At the r2SCAN level, InLa2Pt2 [P4/mbm, No. 127] shows a V/N of 24.8 Å^3/atom.